Simulation summary

With r²SCAN+rVV10, we obtain for Cs3ScBr6 in Fm-3m an E_f of -2.00 eV/atom.
With r²SCAN+rVV10, we obtain for FrCaI3 in P63/mmc an E_f of -1.82 eV/atom.
Calculations on Ba2CaWO6 in Fm-3m with PBE0 yield an E_f of -2.87 eV/atom.
With r2SCAN, we obtain for CrZnP in Pnma an E_f of -0.10 eV/atom.
Calculations on Y2CF2 in P-3m1 with r²SCAN+rVV10 yield an E_f of -2.74 eV/atom.
Calculations on KBiV2O6 in I4mm with r²SCAN+U yield an E_f of -2.19 eV/atom.
Calculations on Na2LaAuO3 in P4/mmm with r²SCAN+rVV10 yield an E_f of -2.06 eV/atom.
With r2SCAN, we obtain for Ca3FeRhO6 in R-3c an E_f of -2.38 eV/atom.
Calculations on Co2As3S3 in R3 with r2SCAN yield an E_f of -0.28 eV/atom.
Calculations on Ag(VO)2(PO4)2 in P21/c with r²SCAN+U yield an E_f of -2.24 eV/atom.
With PBEsol, we obtain for Na3In3Te2Se4 in R3m an E_f of -0.69 eV/atom.
With r2SCAN, we obtain for NaSnSb in P63mc an E_f of -0.32 eV/atom.
With r2SCAN, we obtain for ScNi2Be3 in P6/mmm an E_f of -0.41 eV/atom.
With r2SCAN, we obtain for Ag2LaLuS4 in P-1 an E_f of -1.55 eV/atom.
With r2SCAN, we obtain for CsRb3Se2 in P-4m2 an E_f of -1.26 eV/atom.
With r²SCAN+rVV10, we obtain for NaAgO in I4/mmm an E_f of -0.90 eV/atom.
With PBE, we obtain for K3LiSiO4 in C2 an E_f of -2.11 eV/atom.
With r²SCAN+U, we obtain for VOF2 in P4/nmm an E_f of -2.84 eV/atom.
With r2SCAN, we obtain for inverse perovskite Ca3TlN an E_f of -0.77 eV/atom.
With r2SCAN, we obtain for Zr2Pt3Zn in P4/mmm an E_f of -0.92 eV/atom.
Calculations on FeHfO3 in Pnma with r²SCAN+U yield an E_f of -2.84 eV/atom.
With r2SCAN, we obtain for LiCu3O4 in Cmmm an E_f of -0.94 eV/atom.
With r²SCAN+rVV10, we obtain for RbIBr2 in Pnma an E_f of -1.09 eV/atom.
Calculations on Ta5C3Sb in P-3m1 with r²SCAN+rVV10 yield an E_f of -0.61 eV/atom.
Calculations on LaY2C in R-3m with PBE yield an E_f of -0.18 eV/atom.
Calculations on NdRh2Ge2 in I4/mmm with PBE yield an E_f of -0.89 eV/atom.
With r²SCAN+rVV10, we obtain for Sr(OH)2·H2O in Pm an E_f of -1.65 eV/atom. Experimentally, Sr(OH)2(H2O) (Pmc21) has a formation enthalpy of -302.3 kcal/mol (298 K).
Calculations on MnCoIrGe in R-3m with r2SCAN yield an E_f of -0.32 eV/atom.
With r2SCAN, we obtain for V2Fe4AlSi in R-3m an E_f of -0.29 eV/atom.
Calculations on Cu2O3 in R-3c with PBE yield an E_f of -0.35 eV/atom.
With r²SCAN+U, we obtain for Ba2CoUO6 in Fm-3m an E_f of -3.04 eV/atom.
With r²SCAN+U+rVV10, we obtain for TlCrCl3 in P21/c an E_f of -1.30 eV/atom.